With AM05, we obtain for a (0001) film of Cu3Sn (about 8 Å thick, with Al for the outermost Sn) a vacuum work function of 4.65 eV. Calculations on a lead atom occupying a silver lattice site (Pb_Ag) in AgAsNi₂O₆ (R3, no. 146) (1 in 4) with r2SCAN meta-GGA yield a total spin moment per cell of 11 Bohr magnetons and a largest on-site spin moment of 1.618 Bohr magnetons. With vdW-DF, we obtain for a (100) slab of Ga₂Pd₇Sc (I4/mmm, no. 139) (6.0 Å film) a vacuum work function of 4.34 eV. Calculations on an antimony atom occupying a niobium lattice site (Sb_Nb) in C₂N₂NbZr₃ (P6̄m2, no. 187) (1 in 4) with HSE06 hybrid DFT yield a substitution energy E_sub of 7.23 eV. Calculations on Re₆SiTa₂V₃ (Amm2, no. 38) with N12 yield an E_f of -0.31 eV/atom. With r2SCAN+SOC, we obtain for a hafnium atom occupying an yttrium lattice site (Hf_Y) (next to 2 C and 1 N) in C₃NY₈ (R3̄m, no. 166) (12.5% Hf) a density of states within about 0.4 eV of the Fermi energy of 0.717 states/eV per atom. Calculations on a neutral oxygen monovacancy (V_O) (3-fold site) in AgCuFe₂O₄ (P6̄m2, no. 187) (32-atom cell, from the pure elements) with r2SCAN meta-GGA yield a formation energy of 3.67 eV. Calculations on a (001) slab of CoNiSi₂ (P2₁, no. 4) (8.8 Å film) with DFT (PBEsol) yield a surface formation energy of 1.55 J/m². With OFR2, we obtain for a neutral Ca vacancy in SrCaIr2Si2 (P4mm) (24-atom cell) a density of states within about 0.4 eV of the Fermi energy of 0.476 states/eV per atom. With DFT (PBEsol), we obtain for BaCu₂Ni (R3m, no. 160) a mean atomic volume of 19.9 A^3/atom. Calculations on a neutral Ag vacancy (site 2 of 3) in PdAu4Ag5 (P4/mmm) (40-atom cell, from the pure elements) with SevenNet-0 (machine-learned potential) yield a formation energy of 0.94 eV. Calculations on aluminum diboride (P6/mmm, no. 191) with HSE06 hybrid DFT (remark: doubtful: it includes the strain energy of another functional's geometry) yield an E_f of -0.05 eV/atom. When AlB2 (P6/mmm) is measured, the formation enthalpy is -16 kcal/mol (298 K).